DFT results

DFT-LDA gives Sc$_2$Ti$_4$C$_3$ (No. 12) an energy of formation of -0.62 eV per atom. r2SCAN+D3(BJ)+SOC predicts that HfSn3S6Te2 (P3m1) has an energy of formation of -0.71 eV per atom. DFT-LDA predicts that Ga4NAs3 (Pmm2) has a volume of 19.0 Å³ per atom. DFT-LDA gives Li4SSe (P4/mmm) a hole mass (harmonic mean over directions) of 0.636 m_e, a shear modulus (Hill average) of 31.73 GPa, a Young's modulus (Hill average) of 76.19 GPa, an elastic constant C11 of 85.66 GPa and an elastic constant C12 of 18.68 GPa. HISS predicts that InGa$_2$P$_3$ (No. 25) has a theoretical band gap of 2.39 eV. SCAN predicts that MgPt (P4/mmm) (remark: doubtful) has a mean Fermi velocity of 11.18 10⁵ m/s. r2SCAN meta-GGA predicts that LaBiO$_2$Br$_2$ (No. 99) has a mean electron mass of 0.29 electron masses. PBEsol+D3(BJ) gives MgZnSi$_2$As$_4$ (No. 7) an energy of formation of -0.15 eV per atom.